First-principles data

r²SCAN run on amorphous Ga-Zn mixed oxide with a molar Ga-to-Zn ratio of 1:2, O atom (bonded to 4 Zn; 3.89 Å from the defect) at interstitial H (charge -1; as H on metal; nearest metals Zn at 1.6 Å, Zn at 2.0 Å, Zn at 2.7 Å, Zn at 2.9 Å and Zn at 3.0 Å) (remark: not checked against measurements; a learned potential made the glass; usually not the lowest form at this charge; includes a lasting rearrangement of the glass; without the cell's charged background, about 0.2 eV higher per unit of positive charge; with the core hole its sign may differ) finished: initial-state chemical shift of the O 1s binding energy from its mean in the defect-free film = -0.17 eV, initial-state O 1s core-level binding energy shift relative to the same atom in the defect-free structure = -0.02 eV
r²SCAN run on non-crystalline Ga₂O₃, O atom (bonded to 3 Ga; 2.67 Å from the defect) (the lower in shift of 2 such) at an O vacancy holding two H (charge 0; as two H on metals; the missing O was bonded to 3 Ga; nearest metals Ga at 1.8 Å, Ga at 1.9 Å, Ga at 2.0 Å, Ga at 2.8 Å and Ga at 3.2 Å) (remark: not checked against measurements; a learned potential made the glass; with the core hole its sign may differ) finished: initial-state chemical shift of the O 1s binding energy from its mean in the defect-free film = -0.52 eV, initial-state O 1s core-level binding energy shift relative to the same atom in the defect-free structure = 0.16 eV
r²SCAN run on amorphous InGaZnO_x (In/Ga/Zn molar ratio 2/1/1), O atom (bonded to 3 In and 1 Zn; 2.78 Å from the defect) at an O vacancy (charge +2; the missing O was bonded to 2 In, 1 Ga and 1 Zn; nearest metals In at 2.1 Å, Ga at 2.4 Å, In at 2.7 Å, Zn at 2.7 Å and In at 3.5 Å) (remark: not checked against measurements; a learned potential made the glass; without the cell's charged background, about 0.2 eV higher per unit of positive charge; with the core hole its sign may differ) finished: initial-state chemical shift of the O 1s binding energy from its mean in the defect-free film = 0.60 eV, initial-state O 1s core-level binding energy shift relative to the same atom in the defect-free structure = 0.09 eV
r²SCAN run on amorphous InGaZnO_x (In/Ga/Zn molar ratio 1/1/4), O atom (bonded to 1 In, 1 Ga and 1 Zn; 3.31 Å from the defect) at an O vacancy holding two H (charge +2; as one H on metal and a hydroxyl; the missing O was bonded to 2 In and 2 Zn; nearest metals In at 1.9 Å, Zn at 2.1 Å, Zn at 2.2 Å, Ga at 3.1 Å and In at 3.2 Å) (remark: not checked against measurements; a learned potential made the glass; without the cell's charged background, about 0.2 eV higher per unit of positive charge; with the core hole its sign may differ) finished: initial-state chemical shift of the O 1s binding energy from its mean in the defect-free film = -0.08 eV, initial-state O 1s core-level binding energy shift relative to the same atom in the defect-free structure = 0.28 eV
r²SCAN run on amorphous In-Ga-Zn oxide (In:Ga:Zn = 3:2:1), O atom (bonded to 2 Ga and 1 Zn; 2.97 Å from the defect) at interstitial H (charge -1; as H on metal; nearest metals Zn at 1.8 Å, In at 1.9 Å, Ga at 2.6 Å, Ga at 3.0 Å and In at 3.0 Å) (remark: not checked against measurements; a learned potential made the glass; usually not the lowest form at this charge; without the cell's charged background, about 0.2 eV higher per unit of positive charge; with the core hole its sign may differ) finished: initial-state chemical shift of the O 1s binding energy from its mean in the defect-free film = 0.06 eV, initial-state O 1s core-level binding energy shift relative to the same atom in the defect-free structure = -0.07 eV
r²SCAN run on amorphous In-Ga mixed oxide with a molar In-to-Ga ratio of 2:1, O atom (bonded to 3 In and 1 Ga; 3.61 Å from the defect) at interstitial H (charge +1; as a hydroxyl; nearest metals In at 2.5 Å, In at 2.6 Å, In at 2.8 Å, Ga at 2.8 Å and In at 3.1 Å) (remark: not checked against measurements; a learned potential made the glass; without the cell's charged background, about 0.2 eV higher per unit of positive charge; with the core hole its sign may differ) finished: initial-state chemical shift of the O 1s binding energy from its mean in the defect-free film = 0.13 eV, initial-state O 1s core-level binding energy shift relative to the same atom in the defect-free structure = 0.24 eV
r²SCAN run on amorphous Ga-Zn mixed oxide with a molar Ga-to-Zn ratio of 5:1, O atom (bonded to 2 Ga and 1 Zn; 2.58 Å from the defect) at an O vacancy holding two H (charge +2; as one H on metal and a hydroxyl; the missing O was bonded to 2 Ga and 1 Zn; nearest metals Ga at 1.8 Å, Ga at 2.1 Å, Zn at 2.5 Å, Ga at 2.9 Å and Ga at 3.1 Å) (remark: not checked against measurements; a learned potential made the glass; without the cell's charged background, about 0.2 eV higher per unit of positive charge; with the core hole its sign may differ) finished: initial-state chemical shift of the O 1s binding energy from its mean in the defect-free film = 0.20 eV, initial-state O 1s core-level binding energy shift relative to the same atom in the defect-free structure = 0.20 eV
r²SCAN run on amorphous InGaZnO_x (In/Ga/Zn molar ratio 2/1/3), O atom (bonded to 2 In and 2 Zn; 2.60 Å from the defect) at an O vacancy holding one H (charge -1; as H on metal; the missing O was bonded to 1 In and 3 Zn; nearest metals In at 1.6 Å, Zn at 2.0 Å, Zn at 2.0 Å, Zn at 2.2 Å and Zn at 3.1 Å) (remark: not checked against measurements; a learned potential made the glass; it may ionize in a larger cell; metals trap two of the electrons, and in HSE06 such forms are almost never as stable as charge +1; without the cell's charged background, about 0.2 eV higher per unit of positive charge; with the core hole its sign may differ) finished: initial-state chemical shift of the O 1s binding energy from its mean in the defect-free film = -0.17 eV, initial-state O 1s core-level binding energy shift relative to the same atom in the defect-free structure = -0.33 eV
r²SCAN run on amorphous In-Zn oxide (In:Zn = 5:1), O atom (bonded to 2 In and 1 Zn; to 3 In and 1 Zn without the defect; 3.43 Å from the defect) at an O vacancy holding one H (charge -1; as H on metal; the missing O was bonded to 4 In; nearest metals In at 2.0 Å, In at 2.2 Å, In at 2.3 Å, In at 2.4 Å and Zn at 3.3 Å) (remark: not checked against measurements; a learned potential made the glass; it may ionize in a larger cell; metals trap two of the electrons, and in HSE06 such forms are almost never as stable as charge +1; without the cell's charged background, about 0.2 eV higher per unit of positive charge; with the core hole its sign may differ) finished: initial-state chemical shift of the O 1s binding energy from its mean in the defect-free film = -0.45 eV, initial-state O 1s core-level binding energy shift relative to the same atom in the defect-free structure = -0.13 eV
r²SCAN run on amorphous InGaZnO_x (In/Ga/Zn molar ratio 3/1/1), O atom (bonded to 4 In; 2.93 Å from the defect) at interstitial H (charge -1; as H on metal; nearest metals Zn at 1.9 Å, In at 1.9 Å, In at 2.1 Å, In at 3.1 Å and In at 3.2 Å) (remark: not checked against measurements; a learned potential made the glass; usually not the lowest form at this charge; includes a lasting rearrangement of the glass; without the cell's charged background, about 0.2 eV higher per unit of positive charge; with the core hole its sign may differ) finished: initial-state chemical shift of the O 1s binding energy from its mean in the defect-free film = 0.00 eV, initial-state O 1s core-level binding energy shift relative to the same atom in the defect-free structure = -0.11 eV
r²SCAN run on amorphous InGaZnO_x (In/Ga/Zn molar ratio 4/1/1), O atom (bonded to 2 In and 1 Ga; 3.13 Å from the defect) at interstitial H (charge -1; as a hydroxyl; nearest metals In at 2.5 Å, In at 2.7 Å, In at 2.8 Å, In at 3.2 Å and In at 3.3 Å) (remark: not checked against measurements; a learned potential made the glass; metals trap two of the electrons, and in HSE06 such forms are almost never as stable as charge +1; includes a lasting rearrangement of the glass; without the cell's charged background, about 0.2 eV higher per unit of positive charge; with the core hole its sign may differ) finished: initial-state chemical shift of the O 1s binding energy from its mean in the defect-free film = 0.03 eV, initial-state O 1s core-level binding energy shift relative to the same atom in the defect-free structure = 0.00 eV
r²SCAN run on amorphous Ga-Zn oxide (Ga:Zn = 1:5), O atom (bonded to 4 Zn; 3.14 Å from the defect) at an O vacancy holding two H (charge 0; as two H on metals; the missing O was bonded to 1 Ga and 3 Zn; nearest metals Ga at 1.8 Å, Zn at 2.0 Å, Zn at 2.7 Å, Zn at 2.8 Å and Zn at 3.1 Å) (remark: not checked against measurements; a learned potential made the glass; with the core hole its sign may differ) finished: initial-state chemical shift of the O 1s binding energy from its mean in the defect-free film = 0.57 eV, initial-state O 1s core-level binding energy shift relative to the same atom in the defect-free structure = 0.21 eV
r²SCAN run on amorphous In-Ga oxide (In:Ga = 3:1), O atom (bonded to 2 In and 1 Ga; 3.78 Å from the defect) at an O vacancy holding two H (charge +2; as one H on metal and a hydroxyl; the missing O was bonded to 4 In; nearest metals In at 2.2 Å, In at 2.2 Å, In at 2.2 Å, In at 2.7 Å and In at 3.8 Å) (remark: not checked against measurements; a learned potential made the glass; without the cell's charged background, about 0.2 eV higher per unit of positive charge; with the core hole its sign may differ) finished: initial-state chemical shift of the O 1s binding energy from its mean in the defect-free film = 0.24 eV, initial-state O 1s core-level binding energy shift relative to the same atom in the defect-free structure = 0.24 eV
r²SCAN run on amorphous InGaZnO_x (In/Ga/Zn molar ratio 1/3/2), O atom (bonded to 2 Ga and 1 Zn; 2.62 Å from the defect) at interstitial H (charge -1; as H on metal; nearest metals Ga at 1.8 Å, Zn at 1.8 Å, Zn at 2.8 Å, In at 2.9 Å and Ga at 3.1 Å) (remark: not checked against measurements; a learned potential made the glass; usually not the lowest form at this charge; without the cell's charged background, about 0.2 eV higher per unit of positive charge; with the core hole its sign may differ) finished: initial-state chemical shift of the O 1s binding energy from its mean in the defect-free film = -0.17 eV, initial-state O 1s core-level binding energy shift relative to the same atom in the defect-free structure = -0.34 eV
r²SCAN run on amorphous InGaZnO_x (In/Ga/Zn molar ratio 5/1/3), O atom (bonded to 3 In and 1 Zn; to 2 In and 2 Zn without the defect; 2.19 Å from the defect) at an O vacancy (charge +2; the missing O was bonded to 2 In and 2 Zn; nearest metals In at 2.1 Å, Zn at 2.2 Å, In at 2.6 Å, Zn at 2.8 Å and In at 3.4 Å) (remark: not checked against measurements; a learned potential made the glass; without the cell's charged background, about 0.2 eV higher per unit of positive charge; with the core hole its sign may differ) finished: initial-state chemical shift of the O 1s binding energy from its mean in the defect-free film = 0.48 eV, initial-state O 1s core-level binding energy shift relative to the same atom in the defect-free structure = 0.23 eV
r²SCAN run on amorphous Ga-Zn mixed oxide with a molar Ga-to-Zn ratio of 2:1, O atom (bonded to 2 Ga and 1 Zn; 3.89 Å from the defect) at interstitial H (charge +1; as a hydroxyl; nearest metals Ga at 2.3 Å, Ga at 2.6 Å, Ga at 2.7 Å, Ga at 3.1 Å and Ga at 3.3 Å) (remark: not checked against measurements; a learned potential made the glass; includes a lasting rearrangement of the glass; without the cell's charged background, about 0.2 eV higher per unit of positive charge; with the core hole its sign may differ) finished: initial-state chemical shift of the O 1s binding energy from its mean in the defect-free film = -0.27 eV, initial-state O 1s core-level binding energy shift relative to the same atom in the defect-free structure = 0.17 eV
r²SCAN run on amorphous In-Ga mixed oxide with a molar In-to-Ga ratio of 1:5, O atom (bonded to 3 Ga; 3.95 Å from the defect) at interstitial H (charge -1; as a hydroxyl; nearest metals In at 2.5 Å, Ga at 2.6 Å, Ga at 2.6 Å, In at 3.0 Å and Ga at 3.2 Å) (remark: not checked against measurements; a learned potential made the glass; metals trap two of the electrons, and in HSE06 such forms are almost never as stable as charge +1; without the cell's charged background, about 0.2 eV higher per unit of positive charge; with the core hole its sign may differ) finished: initial-state chemical shift of the O 1s binding energy from its mean in the defect-free film = 0.52 eV, initial-state O 1s core-level binding energy shift relative to the same atom in the defect-free structure = 0.00 eV
r²SCAN run on amorphous InGaZnO4 (cooled at 3 K/ps), O atom (bonded to 2 In, 1 Ga and 1 Zn; 3.48 Å from the defect) at an O vacancy with one H 4.4 Å away (charge +1; as H on metal; the missing O was bonded to 2 Ga and 1 Zn; the metals nearest to the vacant site are Ga at 1.8 Å, Ga at 2.0 Å, Zn at 2.7 Å, Zn at 2.9 Å and Zn at 3.2 Å) (remark: not checked against measurements; a learned potential made the glass; without the cell's charged background, about 0.2 eV higher per unit of positive charge; with the core hole its sign may differ) finished: initial-state chemical shift of the O 1s binding energy from its mean in the defect-free film = 0.34 eV, initial-state O 1s core-level binding energy shift relative to the same atom in the defect-free structure = -0.14 eV
r²SCAN run on amorphous InGaZnO_x (In/Ga/Zn molar ratio 1/2/1), O atom (neighbours Ga at 1.84 Å (which has 4 O), Ga at 1.89 Å (4 O), Zn at 2.01 Å (4 O); H at 2.19 Å; 2.19 Å from the defect) at interstitial H (charge -1; as H on metal; nearest metals In at 1.7 Å, Ga at 1.8 Å, Ga at 2.5 Å, Zn at 3.1 Å and Ga at 3.4 Å) (remark: not checked against measurements; a learned potential made the glass; usually not the lowest form at this charge; includes a lasting rearrangement of the glass; without the cell's charged background, about 0.2 eV higher per unit of positive charge; with the core hole its sign may differ) finished: initial-state chemical shift of the O 1s binding energy from its mean in the defect-free film = -0.39 eV, initial-state O 1s core-level binding energy shift relative to the same atom in the defect-free structure = -0.80 eV
r²SCAN run on amorphous InGaZnO_x (In/Ga/Zn molar ratio 2/1/2), O atom (bonded to 1 In, 1 Ga and 1 Zn; 3.73 Å from the defect) at interstitial H (charge -1; as H on metal; nearest metals Zn at 1.7 Å, Zn at 1.8 Å, In at 3.0 Å, Ga at 3.0 Å and In at 3.2 Å) (remark: not checked against measurements; a learned potential made the glass; usually not the lowest form at this charge; without the cell's charged background, about 0.2 eV higher per unit of positive charge; with the core hole its sign may differ) finished: initial-state chemical shift of the O 1s binding energy from its mean in the defect-free film = -0.59 eV, initial-state O 1s core-level binding energy shift relative to the same atom in the defect-free structure = -0.08 eV
r²SCAN run on amorphous InGaZnO_x (In/Ga/Zn molar ratio 3/1/2), O atom (bonded to 3 In and 1 Ga; 3.06 Å from the defect) at an O vacancy holding one H (charge -1; as H on metal; the missing O was bonded to 1 In and 2 Zn; nearest metals Zn at 1.8 Å, Zn at 2.0 Å, In at 2.1 Å, In at 3.3 Å and Ga at 3.4 Å) (remark: not checked against measurements; a learned potential made the glass; it may ionize in a larger cell; metals trap two of the electrons, and in HSE06 such forms are almost never as stable as charge +1; without the cell's charged background, about 0.2 eV higher per unit of positive charge; with the core hole its sign may differ) finished: initial-state chemical shift of the O 1s binding energy from its mean in the defect-free film = 0.42 eV, initial-state O 1s core-level binding energy shift relative to the same atom in the defect-free structure = 0.01 eV
r²SCAN run on amorphous In-Ga oxide (In:Ga = 1:1), O atom (bonded to 2 In and 1 Ga; 3.70 Å from the defect) at an O vacancy holding one H (charge +1; as H on metal; the missing O was bonded to 1 In and 2 Ga; nearest metals Ga at 1.6 Å, In at 2.1 Å, Ga at 2.1 Å, In at 3.5 Å and Ga at 3.7 Å) (remark: not checked against measurements; a learned potential made the glass; without the cell's charged background, about 0.2 eV higher per unit of positive charge; with the core hole its sign may differ) finished: initial-state chemical shift of the O 1s binding energy from its mean in the defect-free film = -0.20 eV, initial-state O 1s core-level binding energy shift relative to the same atom in the defect-free structure = 0.09 eV
r²SCAN run on amorphous InGaZnO_x (In/Ga/Zn molar ratio 2/3/1), O atom (bonded to 1 In and 2 Ga; 3.81 Å from the defect) at interstitial H (charge +1; as a hydroxyl; nearest metals Ga at 2.3 Å, Zn at 2.5 Å, In at 2.6 Å, Ga at 3.0 Å and In at 3.2 Å) (remark: not checked against measurements; a learned potential made the glass; without the cell's charged background, about 0.2 eV higher per unit of positive charge; with the core hole its sign may differ) finished: initial-state chemical shift of the O 1s binding energy from its mean in the defect-free film = 0.62 eV, initial-state O 1s core-level binding energy shift relative to the same atom in the defect-free structure = 0.65 eV
r²SCAN run on amorphous InGaZnO_x (In/Ga/Zn molar ratio 1/4/1), O atom (bonded to 3 Ga and 1 Zn; 3.71 Å from the defect) at an O vacancy holding one H (charge -1; as H on metal; the missing O was bonded to 1 In, 1 Ga and 2 Zn; nearest metals Zn at 1.9 Å, Zn at 2.0 Å, Ga at 2.2 Å, In at 2.2 Å and Ga at 3.4 Å) (remark: not checked against measurements; a learned potential made the glass; metals trap two of the electrons, and in HSE06 such forms are almost never as stable as charge +1; includes a lasting rearrangement of the glass; without the cell's charged background, about 0.2 eV higher per unit of positive charge; with the core hole its sign may differ) finished: initial-state chemical shift of the O 1s binding energy from its mean in the defect-free film = 0.49 eV, initial-state O 1s core-level binding energy shift relative to the same atom in the defect-free structure = 0.16 eV